Calculated properties

strontium tetraborate (Pmn21) by r2SCANh -> energy of formation -2.85 eV per atom [experimental value: formation enthalpy = -3332.6 kJ/mol, or -2.8783 eV/atom (orthorhombic, 298 K)]
D022 titanium trialuminide by r2SCAN-L -> lattice constant a 3.812 Å, lattice constant c 8.526 Å [experimental value: a = 3.84, c = 8.58 Å (D0_22)]
Re2Al (I4/mmm) by RPBE -> energy of formation -0.24 eV per atom
copper(I) azide (I41/a), based on the r2SCAN crystal structure by DD-RSH-CAM with spin-orbit coupling -> calculated least direct gap 3.54 eV [experimental value: band gap = 4.17 eV]
K3Ta2AsSe11 (Cc), on the r2SCAN+rVV10 structure by PBE0 -> calculated band gap 2.63 eV
scheelite-type lead molybdate by PBE0 (remark: the highest polar mode's) -> TO phonon at Γ 783 cm⁻¹
pyrite-type manganese ditelluride (Pa-3) by vdW-DF2 -> spin moment of Mn 4.18 μB [experimental value: ordered moment = 5 μB (pyrite, for Mn)]
vuorelainenite (MnO4V2) by revTPSS -> calculated band gap 0.00 eV
rock-salt LiBr (Fm-3m) by BLYP -> bulk modulus 23 GPa [experimental value: bulk modulus = 24.1 GPa (ultrasonic)]
CuAl2-type diiron boride by r2SCANh -> net moment 1.64 μB per atom [experimental value: saturation moment per atom = 1.27 μB (CuAl2 type)]
orthorhombic Sb2Se3 (Pnma) by vdW-DF3-opt2 -> energy of formation -0.25 eV per atom [experimental value: formation enthalpy = -128.7 kJ/mol, or -0.2668 eV/atom (298.15 K, weighted average of two determinations, calorimetry)]
zirconium tin carbide MAX phase by r²SCAN -> isotropic shear modulus 87.8 GPa, isotropic Young's modulus 217 GPa, isotropic Poisson's ratio 0.237, elastic constant C11 242 GPa, elastic constant C12 71.6 GPa, elastic constant C13 89.5 GPa [experimental value: Young's modulus = 178 GPa (211 MAX phase)]